[DFT (PBEsol)] hexagonal IrAl₃ (P6₃/mmc, No. 194), Na3As-type structure, in tension along [10-10], other stresses relaxed: true tensile stress (at 1% tensile strain) = 0.89 GPa, true tensile stress (at 2.5% tensile strain) = 2.32 GPa, true tensile stress (at 5% tensile strain) = 4.13 GPa, true tensile stress (at 7.5% tensile strain) = 5.90 GPa, true tensile stress (at 8.8% tensile strain) = 7.00 GPa, true tensile stress (at 10% tensile strain) = 8.15 GPa
[RPBE] cubic BaZrO₃ (barium zirconium oxide) (Pm3̄m, No. 221), cubic perovskite structure, in tension along [100], other stresses relaxed (remark: past the first instability in r2SCAN): true tensile stress (at 20% tensile strain) = 17.0 GPa, true tensile stress (at 22.5% tensile strain) = 16.9 GPa, true tensile stress (at 25% tensile strain) = 16.7 GPa, true tensile stress (at 27.5% tensile strain) = 16.4 GPa
[DFT (PBEsol)] cubic SiC (carborundum) (F4̄3m, No. 216), under a constant hydrostatic pressure of 4 GPa, in tension along [100], other stresses relaxed, stress and strain counted from the hydrostatic state: true tensile stress (at 30% tensile strain) = 96.2 GPa, true tensile stress (at 32.5% tensile strain) = 97.9 GPa, true tensile stress (at 35% tensile strain) = 97.3 GPa, true tensile stress (at 37.5% tensile strain) = 94.8 GPa
[RPBE] hexagonal CdS (cadmium monosulfide) (P6₃mc, No. 186), wurtzite structure, in tension along [0001], other stresses relaxed: true tensile stress (at 13.1% tensile strain) = 6.62 GPa, true tensile stress (at 13.8% tensile strain) = 6.60 GPa, true tensile stress (at 14.4% tensile strain) = 6.41 GPa, true tensile stress (at 15% tensile strain) = 6.14 GPa
[DFT (r2SCAN)] cubic NbN (niobium(III) nitride) (Fm3̄m, No. 225), in tension along [210], other stresses relaxed (remark: in r2SCAN the structure is unstable, or nearly so, even before it's strained): true tensile stress (at 1% tensile strain) = 2.92 GPa, true tensile stress (at 2.5% tensile strain) = 7.55 GPa, true tensile stress (at 3.8% tensile strain) = 10.6 GPa, true tensile stress (at 4.4% tensile strain) = 11.8 GPa, true tensile stress (at 5% tensile strain) = 12.9 GPa, true tensile stress (at 6.2% tensile strain) = 14.4 GPa
[DFT (r2SCAN)] orthorhombic ZrSi₂ (zirconium disilicide) (Cmcm, No. 63), C49 structure, axes c < a < b, in tension along [001], other stresses relaxed (remark: past the first instability in r2SCAN): true tensile stress (at 10% tensile strain) = 18.2 GPa, true tensile stress (at 12.5% tensile strain) = 20.6 GPa, true tensile stress (at 15% tensile strain) = 22.8 GPa, true tensile stress (at 17.5% tensile strain) = 25.1 GPa, true tensile stress (at 20% tensile strain) = 26.7 GPa, true tensile stress (at 22.5% tensile strain) = 27.8 GPa
[DFT (r2SCAN)] hexagonal ZnO (zinc monoxide) (P6₃mc, No. 186), wurtzite structure, in tension along [2-1-13], other stresses relaxed: true tensile stress (at 20.6% tensile strain) = 18.9 GPa
[DFT (PBEsol)] Cu (copper) (Fm3̄m, No. 225), ordered alloy formed by replacing 1 out of every 16 Cu atoms with As, neutral Cu15As cell of symmetry Im-3m, in tension along [110], other stresses relaxed: true tensile stress (at 1% tensile strain) = 1.31 GPa, true tensile stress (at 2.5% tensile strain) = 2.85 GPa, true tensile stress (at 5% tensile strain) = 4.40 GPa, true tensile stress (at 6.2% tensile strain) = 4.79 GPa, true tensile stress (at 7.5% tensile strain) = 4.89 GPa, true tensile stress (at 8.8% tensile strain) = 4.81 GPa